DFT results

Within RPBE, one Ru atom adsorbed on two Cu monolayers grown pseudomorphically on Ir(111) (remark: not checked against measurements; the adatom is metastable, as it's lower once it enters or rearranges the surface; it's partly embedded in the top layer; the added element's arrangement is assumed) is found to have a hopping diffusion barrier in the easiest direction of 0.084 eV and a barrier for exchange with a surface atom of 0.252 eV.
an isolated Ru adatom on one Mo layer pseudomorphic with W(110) was studied in RPBE (remark: not checked against measurements; the added element's arrangement is assumed), where its hopping diffusion barrier in the easiest direction equals 0.690 eV.